A pair made of a fluorine substitutional on oxygen and an oxygen vacancy (FO–VO) in monoclinic HfZrO4 in Pc (polar orthorhombic phase, Hf and Zr in alternate (001) planes, charge 0, spin 1/2, on the O site with 2 Hf and 1 Zr at a mean 2.11 Å and the O site with 2 Hf and 2 Zr at a mean 2.19 Å, about C1 symmetry, nucleus: O with 2 Hf at 2.03 to 2.13 Å and 1 Zr at 2.17 Å, 5.0 Å from the atom with the most spin) was studied in HSE, where its a_iso(¹⁷O) equals -4.61 MHz, its uniaxial hyperfine constant b of the oxygen-17 nucleus (A∥ = a + 2b) equals -0.91 MHz, its ¹⁷O quadrupole coupling constant equals 1.60 MHz, its asymmetry of the EFG tensor equals 0.48, its spin density integrated over the atom's Voronoi cell equals 0.007 electrons and its Ns↑ − Ns↓ in the atom's PAW sphere equals 0.001 electrons.

SiHF_ads → SiF_ads + H_ads on silicon-terminated NiSi2(111) was studied in r²SCAN+rVV10//rev-vdW-DF2 (remark: not checked against measurements), where its reaction energy with each species adsorbed separately equals 0.02 eV.

e + Fe(CO)4(NH3) → NH3 + Fe(CO)4+ + 2e (dissociative ionization, gas phase) was studied in B2GP-PLYP-D3(BJ)//ωB97X-D3(BJ) (remark: not checked against measurements; the double hybrid and the other functionals disagree; a ground state's spin is unsure), where its thermodynamic threshold energy at 0 K equals 9.84 eV.

Within optB86b-vdW, a bilayer of MoSSe (S-Mo-Se from the bottom) in AbA AcA stacking (sites lettered from the bottom, anions in capitals) (remark: not checked against measurements; sensitive to the choice of valence shells) is found to have an energy measured from that of the AbA BaB registry of 70.44 meV per unit cell and an interlayer gap Δz between the interfacial atomic planes of 3.676 Å.

A Zn atom (bonded to 5 O; 2.29 Å from the defect) at interstitial H (charge -1; as a hydroxyl; nearest metals Zn at 2.3 Å, Ga at 2.4 Å, In at 2.6 Å, In at 2.6 Å and In at 2.9 Å) in amorphous indium gallium zinc oxide with an atomic ratio of In:Ga:Zn = 10:1:1 was studied in r²SCAN (remark: not checked against measurements; a learned potential made the glass; it may ionize in a larger cell; metals trap two of the electrons, and in HSE06 such forms are almost never as stable as charge +1; includes a lasting rearrangement of the glass; without the cell's charged background, about 0.2 eV higher per unit of positive charge; with the core hole its sign may differ), where its ΔEB(Zn 1s, initial state) with respect to the pristine-film Zn average equals 0.01 eV and its initial-state ΔBE(Zn 1s) vs. the same atom without the defect equals 0.37 eV.

hydrolysis of the Zr–N bond by liquid water in the Zr(OH)3-NHZr(OH)3 cluster model of an oxidized zirconium nitride surface (3 further explicit waters, in pure water, hydrolysis) was studied in LC-ωPBE-D3(BJ)/SMD//B3LYP-D4 (remark: this method missed its lab check; the change with temperature is unreliable; rough, as its top isn't a saddle; the metal has fewer neighbors than in many solids, so may react far more easily than its film; the metal may hold too few waters; ωB97M-V's barriers on metals are below measured ones; forms with a further bridge, which can be much lower, were left out), where its lg(k/s⁻¹) per bond from Eyring theory in pure H2O at 80 °C equals 6.5 and its lg(k/s⁻¹) per bond from Eyring theory in pure H2O at 160 °C equals 7.9.

Within RPBE//rev-vdW-DF2, orthorhombic WI2 in Cmce (remark: not checked against measurements) is found to have a ΔEf (from solid W and I₂ gas) of -0.19 eV per atom.

Within r²SCAN with semicore states, an O atom (bonded to 3 In at 2.04 to 2.06 Å) in a-In2O3 (defect-free, quenched sample 3) (remark: such values missed their lab check; a learned potential made the glass) is found to have a C_Q(¹⁷O) of 4.89 MHz.

A lithium substitutional on aluminum (LiAl) in AlN (charge -2, no free-carrier scattering, 1e20 defects/cm³) was studied in r²SCAN + T-matrix and Boltzmann transport (remark: this method missed its lab check on dopants that give free carriers; the defect's scattering is probably a little low), where its avg. phonon-defect relaxation rate 1/τ_def (f = 2 THz) equals 0.30 ns⁻¹, its avg. phonon-defect relaxation rate 1/τ_def (f = 3 THz) equals 1.5 ns⁻¹, its avg. phonon-defect relaxation rate 1/τ_def (f = 4 THz) equals 4.7 ns⁻¹, its avg. phonon-defect relaxation rate 1/τ_def (f = 6 THz) equals 24 ns⁻¹, its avg. phonon-defect relaxation rate 1/τ_def (f = 8 THz) equals 83 ns⁻¹ and its avg. phonon-defect relaxation rate 1/τ_def (f = 12 THz) equals 70 ns⁻¹.

Within GGA-PBEsol, the band of the antisymmetric Mo-F stretch of F bonded to Mo (mixed with the bend of OH bonded to two Al; 2 modes per cell) at the reacting site before the step O-H* + O-MoF5* → (O)2MoF4* + HF (earlier: MoF6 binds at O-H and loses F as HF) on hydroxyl-covered (0001) face of alpha-Al2O3 with 15.3 bridged OH groups/nm² (1.4 nm² cell) (remark: not checked against measurements; less sure, as it couples to atoms that were held; rough, from few k-points) is found to have a sum of the two in-plane components of the infrared intensity per cell of 600 km/mol.

Within ωB97X-D3(BJ), gaseous Te(CF3)Cl (name: chloro(trifluoromethyl)tellurium) is found to have a distance between the tellurium and carbon atoms of 2.159 Å, a distance between the tellurium and chlorine atoms of 2.309 Å and a C–Te–Cl angle of 94 deg.

Within PBE0-D3(BJ)//ωB97X-D3(BJ), cleavage of the TeO–O bond in gas-phase TeO2 (remark: not checked against measurements) is found to have a bond strength (BDE, 0 K) of 3.51 eV.